Computed values

2H-AlP
functional: DFT-r2SCAN
density: 2.348 g/cm3
mean nearest-neighbour (NN) spacing: 2.367 angstrom
unit-cell edge length a: 3.862 angstrom
cell length c: 6.346 angstrom
avg. NN distance at the Al site (4 neighbors): 2.370 angstrom
experiment: AlP (cubic, F-43m): density = 2.4 g/cm³ (300 K)

GeSnTe₂ (R-3m)
functional: DFT-PBE
remark: doubtful: the gap is so narrow that the bands may be crossed or inverted
calculated direct band gap: 0.169 eV

alpha-ZrNI (Pmmn)
functional: PBE+D3(BJ)
remark: doubtful
orientationally averaged electronic relative permittivity ε_r,∞: 6.687
polarization-averaged long-wavelength refractive index: 2.586

4H-CSi, under uniaxial strain of +1.6% in the [1-100] direction
functional: PBE0@PBE
calculated direct band gap: 5.002 eV
experiment: unstrained CSi (cubic, F-43m): smallest direct gap = 6.0 eV (300 K)

SiC7 (P-43m)
functional: DFT (LDA)
remark: doubtful: it includes the strain energy of another functional's geometry
heat of formation: 0.4 eV atom⁻¹

Cd₃Hg₂S₃Se₂ (R3m)
functional: PET-MAD-S 1.6+D3(BJ) (machine-learned potential)
remark: without LO-TO splitting
ω_max(Γ): 288 cm^-1

GeO₈Si₃ (C2/m), (010)-plane biaxial strain: +1.5%
functional: DFT-PBE
hole effective mass m_h* harmonically averaged over directions: 1.377 m_e

O₄ScTa (Cmc2₁)
functional: DFT-PBEsol
remark: doubtful
hole effective mass m_h* harmonically averaged over directions: 1.455 m_e